First-principles data

At the PBEsol level, the BaLaNO(100) surface (Pca21, no. 29) (3.7 Å film) shows an ionization potential (IP) of 2.06 eV.
At the HISS+SOC level, the Nb4W3(0001) surface (R-3m, no. 166) (6.5 Å film) shows an average DOS within approximately ±0.2 eV of the Fermi level of 0.999 states/eV per atom.
According to r2SCAN+D3(BJ)-ATM, VH4O2Cl2 (C2/m) (remark: not the ground state) has a maximum site-projected spin moment of 2.399 μ_B.
According to r2SCAN, a neutral oxygen interstitial defect in PtRh3 (I4/mmm, no. 139) (32-atom cell) has a maximum change in position of a host atom of 0.258 Å.
According to PBEsol, a (001)-oriented slab of Mo4Ta3 (about 11 Å thick ({100} on the underlying cubic axes), with Nb for the outermost Mo) has an average DOS within approximately ±0.2 eV of the Fermi level of 1.149 states/eV per atom.
At the rev-vdW-DF2 level, a neutral lanthanum vacancy in As4La2Pt3Ru (P-4m2, no. 115) (30-atom cell) shows an average DOS within approximately ±0.4 eV of the Fermi level of 0.581 states/eV per atom.
According to HSE06, boron on the germanium site (site 2 of 2) in C3Ge2Si3 (Pm, no. 6) (1 in 8) (remark: doubtful) has a substitutional energy of -0.73 eV.
At the BEEF-vdW level, the CoGaGe(110) surface (F-43m, no. 216) (7.9 Å film) (remark: doubtful: it includes the strain energy of another functional's geometry) shows a surface formation energy of 1.11 J m-2.